With ωB97X-D3(BJ), we obtain for the gas-phase abstraction reaction of Ta(CH3)3Cl2 with CF3 to give Ta(CH2)(CH3)2Cl2 and CHF3 an activation entropy at 298 K and 1 bar relative to the separated reactants on the doublet surface of -148.9 J/(mol K) and a zero-point vibrational energy contribution to the enthalpy of activation from separated reactants along the doublet path of -9.9 kJ mol⁻¹.
Calculations on the gas-phase abstraction Sb(N(CH3)2)3 + H → Sb(CH3NCH2)(N(CH3)2)2 + H2 with ωB97X-D3(BJ) yield an activation entropy at 298 K and 1 bar relative to the separated reactants on the doublet surface of -89.7 J/(mol K) and a zero-point vibrational energy contribution to the enthalpy of activation from separated reactants along the doublet path of -5.9 kJ mol⁻¹.
Calculations on the ligand exchange Sb(N(CH3)2)3 + AlH3 → SbH(N(CH3)2)2 + AlH2(N(CH3)2) in the gas phase with ωB97X-D3(BJ) yield an activation entropy at 298 K and 1 bar relative to the separated reactants on the singlet surface of -171.1 J/(mol K) and a ZPE contribution to ΔH‡ relative to the separated reactants on the singlet surface of 12.3 kJ mol⁻¹.
With ωB97X-D3(BJ), we obtain for the gas-phase ligand substitution of MoBr4 with SiH3N(CH3)2, giving Mo(N(CH3)2)Br3 and releasing SiH3Br a S(TS) − S(separated reactants) at 298 K and 1 bar on the triplet path of -192.5 J/(mol K) and a zero-point component of ΔH‡ for the S = 1 pathway vs. separated reactants of 6.4 kJ mol⁻¹.